Calculated properties

According to HSE06 on r²SCAN geometries, an In atom (bonded to 5 O; 3.93 Å from the defect) at interstitial H (charge +1; as a hydroxyl; nearest metals In at 2.7 Å, In at 2.8 Å, Zn at 2.9 Å, In at 3.2 Å and In at 3.6 Å) in low-density amorphous structure of InGaZnO₄ at 4.75 grams per cubic centimetre (remark: such values missed their lab check, which had only other elements; a learned potential made the glass; includes a lasting rearrangement of the glass) has a ¹¹⁵In NQCC (C_Q) of 233 MHz.
According to PBEsol, the band of the umbrella of CH3 bonded to Si (2 modes per cell) at the reacting site after the step O-H* + O-SiMe2(NMe2)* → (O)2SiMe2* + HNMe2 (earlier: SiMe2(NMe2)2 binds at O-H and loses NMe2 as HNMe2) on amorphous SiO2 with 4.1 OH per nm² (1.5 nm² cell) (remark: not checked against measurements; one small patch, and a learned potential made the glass; the product may have lower forms; rough, from few k-points) has an infrared intensity per cell, sum of the two in-plane polarizations of 67 km/mol.